Calculated properties

1. stannite CuZn2GaSe4: a thermal average over PBEsol's bands (fitted to HSE06's) electrons' conductivity mass on HSE06's bands 0.136 mₑ
2. Sr2SnSe2S2 in Ama2, #40: a thermal average over PBEsol's bands (fitted to HSE06's, with spin-orbit coupling) electrons' conductivity mass on HSE06's bands 0.426 mₑ, holes' conductivity mass on HSE06's bands 1.953 mₑ
3. ZnSiAsP in Cc, carriers: electrons: a thermal average over PBEsol's bands (fitted to HSE06's, with spin-orbit coupling) electrons' conductivity mass on HSE06's bands 0.360 mₑ
4. zinc-blende beryllium sulfide: a thermal average over PBEsol's bands (fitted to HSE06's) electrons' conductivity mass on HSE06's bands 0.366 mₑ
5. BaCaBr4 in P2/c, #13: a thermal average over PBEsol's bands (fitted to HSE06's) electrons' conductivity mass on HSE06's bands 0.372 mₑ
6. Ag2S3 in Fdd2, #43: a thermal average over PBEsol's bands (fitted to HSE06's, with spin-orbit coupling) electrons' conductivity mass on HSE06's bands 0.716 mₑ
7. PbCl2-type barium bromide chloride: a thermal average over PBEsol's bands (fitted to HSE06's) electrons' conductivity mass on HSE06's bands 0.632 mₑ
8. BaCdOTe in P63mc: a thermal average over PBEsol's bands (fitted to HSE06's, with spin-orbit coupling) electrons' conductivity mass on HSE06's bands 0.233 mₑ, holes' conductivity mass on HSE06's bands 0.426 mₑ
9. BaZnOTe in P63mc, #186: a thermal average over PBEsol's bands (fitted to HSE06's, with spin-orbit coupling) electrons' conductivity mass on HSE06's bands 0.228 mₑ, holes' conductivity mass on HSE06's bands 0.400 mₑ
10. B3 aluminum antimonide: a thermal average over PBEsol's bands (fitted to HSE06's, with spin-orbit coupling) electrons' conductivity mass on HSE06's bands 0.349 mₑ
11. Ag2InAlO4 in P-3m1, #164: a thermal average over PBEsol's bands (fitted to HSE06's) electrons' conductivity mass on HSE06's bands 0.406 mₑ
12. chalcopyrite lithium indium diselenide: a thermal average over PBEsol's bands (fitted to HSE06's) electrons' conductivity mass on HSE06's bands 0.261 mₑ